Simulation summary

At the r2SCAN + spin-orbit coupling level, LuGe2 (Cmcm) (remark: not checked against measurements) shows a ρ₀λ product along a (constant mean free path approximation) of 12.3 ×10⁻¹⁶ Ω m², a ρ₀λ product along b (constant mean free path approximation) of 23.1 ×10⁻¹⁶ Ω m², a ρ₀λ product along c (constant mean free path approximation) of 9.50 ×10⁻¹⁶ Ω m² and an orientation-averaged ρ₀λ figure of merit in the constant-mean-free-path approximation of 13.0 ×10⁻¹⁶ Ω m².
At the r2SCAN+rVV10 on rescaled rev-vdW-DF2 geometries level, O in place of one Si atom 2.5 Å below the Si-terminated tetragonal MoSi2(112) surface (remark: the same calculation in rev-vdW-DF2 missed its lab check on pure metals; metastable, as a structure with a displaced host atom lies over 1 eV lower) shows a formation energy of substitutional O on the Si site relative to H$_{2}$O(g) − H$_{2}$(g) and Si(s) of 3.30 eV and a segregation energy E$_{seg}$ with respect to the same type of site at a depth of 4.4 Å (negative if this site is favoured) of -0.31 eV.
According to rev-vdW-DF2, Fe grown pseudomorphically on fcc Co(111) (remark: the same calculation in r2SCAN+rVV10 missed its lab check on wetting; a layer relaxed to another structure in this method) has a layer 1 addition energy per atom, relative to the equilibrium bulk metal (negative: wets) of 0.20 eV, a layer-resolved formation energy per atom, ML 2, relative to unstrained bulk metal of 0.12 eV, an excess surface energy of the monolayer-covered substrate over the bare substrate, bulk-metal reference of 0.62 J/m², a −E$_{ads}$ per atom for the first monolayer, relative to free atoms (positive = bound) of 4.83 eV and an energy per film atom to move the first monolayer from on top of the substrate to just below its top layer of -0.06 eV.
According to HSE06, F_O in a-InGaZnO$_{4}$ (cooling rate 270 K/ps) (at an O site originally bonded to Ga at 1.82 Å, In at 2.14 Å, In at 2.32 Å) (remark: a learned potential made the glass; not checked against measurements; one site in one model) has an energy of the oxygen vacancy filling reaction with half a molecule of F$_{2}$ (defect charge 0 unfilled and +1 filled, Fermi level at the conduction band minimum, negative if favoured) of -4.08 eV and an energy of the oxygen vacancy filling reaction with half a molecule of F$_{2}$ (defect charge +2 unfilled and +1 filled, Fermi level at the conduction band minimum, negative if favoured) of -3.98 eV.
At the PBE0-D3(BJ) on r2SCAN+rVV10 geometries level, one CH4 molecule in hydrogenated amorphous silicon nitride (SiN:H) with 20% H (modelled as Si44N62H26) (at one cell's lowest site, centred 1.91 Å from the nearest atom of the undisturbed glass, closest contact H to H 1.91 Å) (remark: not checked against measurements; the glass is a bond-switching model) shows a gas insertion energy E$_{ins}$ (w.r.t. the free gas, negative for binding) of 0.36 eV.
At the RPBE//rev-vdW-DF2 level, the reaction ZnI* → Zn* + I* on Mo(110) (remark: a bond is so stretched that an adsorbate may be little more than its pieces; the path may rise further; the barrier may be far too high, as the path may not begin at the reactant's lowest pose; the path may not begin at the reactant's pose; only an estimate, as no saddle converged) shows a forward barrier E$_{a}$,fwd, referenced to the adsorbed reactant of 0.55 eV.
At the r2SCAN+rVV10 level, SiCl2 adsorbed on bare RuAl(110) (coverage 1.00 per nm², intact) (remark: at best metastable, as a reacted form is lower in r2SCAN+rVV10) shows a surface distortion energy of 0.11 eV, an adsorbate contribution to the deformation energy of 0.01 eV, an interaction energy between the distorted adsorbate and distorted surface of -3.81 eV, a nonlocal dispersion contribution to the adsorption energy of -0.34 eV, a ΔZPE of adsorption of 0.04 eV and a highest adsorbate harmonic frequency of 515 cm-1.
According to transition-state theory on r2SCAN+rVV10, the reaction [C2H5O]* + Hf(MeCp)2Me(OMe) → Me* + [C2H5O]Hf(MeCp)2(OMe) (Hf(MeCp)2Me(OMe) = methoxo(methyl)bis(methylcyclopentadienyl)hafnium) at a full inhibitor layer of ethanol (bound by EtOH → C2H5O* + ½ H2; 4.7 per nm²), less one molecule per cell, on pristine Cu(111) (1.48 nm² cell, gas at 10 Pa) (remark: not checked against measurements; a higher saddle may lie on the way; an unconfirmed saddle; with estimated vibrations) has a log10 of net reaction events per site per second at 150 °C, disregarding competing reactions of -5.1, a log10 of net reaction events per site per second at 250 °C, disregarding competing reactions of -4.8 and a log10 of net reaction events per site per second at 350 °C, disregarding competing reactions of -4.6.
According to r2SCAN+rVV10, non-polar orthorhombic (Pbcn) HfO2 (clamped to the polar phase's (101) plane at +2% biaxial strain, in its own lowest orientation) has an average volume per cation of 35.67 Å³ and a mean biaxial stress (tension positive) of -4.6 GPa.
At the r2SCAN ΔSCF level, a hydroxyl's O at interstitial H (charge -1; with two electrons trapped on metals) in amorphous In-Ga-Zn-O (In:Ga:Zn = 1:2:1) (remark: a learned potential made the glass; some sites may ionize in a larger cell; most sites include a lasting rearrangement of the glass; most sites are probably less stable than at charge +1) shows a 1σ spread of the O 1s core-level binding-energy shift over 16 sites of 0.56 eV.
At the HISS level, oxygen vacancy near the SiO$_{2}$/Si(111) interface (5.1 Å into the amorphous SiO2 from interface 2, at a site bonded to 2 Si, Fermi level at the VBM of Si, against O2 molecules) (remark: one site in one model; not checked against measurements) shows an E$_{form}$(q = 0) of 5.77 eV.
According to ωB97M-V/C-PCM//B3LYP-D4, aqueous Ge–N bond cleavage by HF and H$_{3}$O⁺ in the Ge(OH)$_{3}$-NHGe(OH)$_{3}$ cluster model of an oxidized germanium nitride surface (3 further explicit waters, etchant at 1 mol/L, its parts already together, associative path) (remark: this method missed its lab check) has a Gibbs free energy of the reactant complex relative to the separated reactants at 25 °C of 26.4 kJ mol⁻¹, a Gibbs free energy change at 25 °C from the separated reactants to transition state 1 (Ge-F bond-forming step) of 22.8 kJ mol⁻¹, a free energy ΔG of the reaction intermediate referenced to infinitely separated reactants (adduct, 25 °C) of -21.8 kJ mol⁻¹, a free energy of the second transition state (Ge–N bond breaking) relative to the isolated reactants at 25 °C of 1.2 kJ mol⁻¹ and a ΔG(separated reactants → product complex) at 25 °C of -47.5 kJ mol⁻¹.
At the ωB97M-V/SMD//B3LYP-D4 level, the Si(NH$_{2}$)$_{3}$-N(SiH$_{3}$)$_{2}$ + HF reaction in water (Si–N bond breaking, silicon nitride cluster model) (3 further explicit waters, etchant at 1 mol/L, an alternative to the lowest path found, associative path) (remark: this method missed its lab check; ωB97M-V's Si-N barriers are far below those from measured etch rates) shows an overall free-energy barrier ΔG‡ (25 °C, largest climb from the reactants or any earlier minimum) of 81.0 kJ mol⁻¹.
At the detailed balance with unit sticking on optB88-vdW//rev-vdW-DF2 level, SiCl2F2 adsorbed on Ni-terminated δ-Ni2Si(100) (axes b < a < c) (remark: the same calculation in rev-vdW-DF2 missed its lab check on binding energies) shows a log10 of the desorption rate constant in s⁻¹ at 200 °C of 9.0, a log10 of the desorption rate constant in s⁻¹ at 300 °C of 10.2 and a log10 of the desorption rate constant in s⁻¹ at 400 °C of 11.1.
At the scalar-relativistic CCSD(T) level, an isolated pair of neutral Li and Al atoms (lowest electronic state found, relative to the separate atoms) (remark: not checked against measurements) shows an interaction potential at an internuclear distance of 1.2 Å of 8.532 eV, an interaction potential at an internuclear distance of 1.3 Å of 6.346 eV, an interaction potential at an internuclear distance of 1.4 Å of 4.685 eV, an interaction potential at an internuclear distance of 1.5 Å of 3.396 eV, an interaction potential at an internuclear distance of 1.6 Å of 2.395 eV and an interaction potential at an internuclear distance of 1.8 Å of 1.057 eV.
At the RPBE level, Ag_3 on θ-TaN(0001) terminated by 1 ML NH at the next N sites (unreacted with the surface) (remark: the same calculation in r2SCAN+rVV10 missed its lab check; an idealized termination) shows an energy of the heaped or upright form less the flat-lying form of 0.29 eV.
According to RPBE//r2SCAN+rVV10, the etch step *PtO + *O → PtO2(g) (the Pt is an adatom, and takes O from the terrace) on Pt(111) with a terrace O coverage of 0.9 nm⁻² (1.07 nm² cell) (remark: not checked against measurements; a structure isn't fully relaxed; its electronic state is in doubt) has a reaction energy to the adsorbed product in its most stable configuration found of -0.35 eV and an energy cost of releasing the gaseous product from its lowest adsorbed form found of 1.61 eV.
According to B2GP-PLYP-D3(BJ)//ωB97X-D3(BJ), the gas-phase EI fragmentation HfCl$_{3}$(O$_{2}$CH) + e⁻ → [HfCl$_{2}$(O$_{2}$CH)]⁺ + Cl + 2e⁻ (remark: not checked against measurements) has a reaction threshold energy from thermochemistry at 0 K of 11.86 eV.
According to r2SCAN-D4/SMD//B3LYP-D4, the aqueous cleavage of the Si-O bond of Si(OSiH3)2(OH)-OSiH3 (a cluster model of SiO2) by acid hydrolysis with H3O⁺ (3 further explicit waters, etchant at 1 mol/L, associative path) (remark: this method missed its lab check; probably too high, as the hydronium must stay beside the bond) has a Gibbs free energy of the reactant complex relative to the separated reactants at 25 °C of 31.6 kJ mol⁻¹, a Gibbs free energy change at 25 °C from the separated reactants to transition state 1 (Si-O bond-forming step) of 85.0 kJ mol⁻¹, a Gibbs energy change from the separated reactants to the first intermediate (adduct) at 25 °C of 81.2 kJ mol⁻¹, a Gibbs energy ΔG at 25 °C of transition state 3 (silicon–oxygen bond cleavage accompanied by hydrogen transfer) referenced to infinitely separated reactants of 83.5 kJ mol⁻¹ and a ΔG(separated reactants → product complex) at 25 °C of 50.3 kJ mol⁻¹.
According to LAK on r2SCAN geometries, an O atom (bonded to 4 In; 3.48 Å from the defect) at interstitial H (charge +1; as a hydroxyl; nearest metals Zn at 2.3 Å, Zn at 2.4 Å, In at 2.6 Å, In at 2.6 Å and In at 2.8 Å) in amorphous In-Ga-Zn oxide (In:Ga:Zn = 3:1:2) (remark: such values missed their lab check; a learned potential made the glass) has a ¹⁷O quadrupole coupling C_Q (eQV_zz/h) of 2.26 MHz.
At the HSE06 on r2SCAN geometries level, an O atom (bonded to 4 In; 2.85 Å from the defect) at an O vacancy (charge +2; the missing O was bonded to 3 In; nearest metals In at 2.3 Å, In at 2.5 Å, In at 3.0 Å, In at 3.2 Å and In at 3.3 Å) in amorphous In-Ga-Zn-O (In:Ga:Zn = 5:1:6) (remark: such values missed their lab check; a learned potential made the glass; includes a lasting rearrangement of the glass) shows a ¹⁷O quadrupole coupling C_Q (eQV_zz/h) of 5.45 MHz.
At the CCSD(T)//ωB97X-D3(BJ) level, the gas-phase dissociation Sb(OMe)2 → Sb(OMe) + OCH3 (remark: not checked against measurements) shows a 0 K bond dissociation energy of 2.90 eV.
According to HSE06 on r2SCAN geometries, a Ga atom (bonded to 5 O; 2.42 Å from the defect) at an O vacancy (charge +2; the missing O was bonded to 2 In, 1 Ga and 1 Zn; nearest metals In at 2.1 Å, Zn at 2.4 Å, Ga at 2.4 Å, In at 2.7 Å and In at 3.5 Å) in amorphous In-Ga-Zn oxide (In:Ga:Zn = 2:1:1) (remark: such values missed their lab check; a learned potential made the glass; the structure isn't a minimum in HSE06) has a C_Q(⁷¹Ga) of -20.6 MHz.
At the DD-PBE0 on HSE06 geometries level, a Mg dopant on an Al site in AlN (charge 0, spin 1/2, about C3v symmetry) shows a total spin-up minus spin-down population of the Al atoms of -0.01 electrons, a total spin-up minus spin-down population of the Mg atoms of 0.02 electrons and a total spin-up minus spin-down population of the N atoms of 0.98 electrons.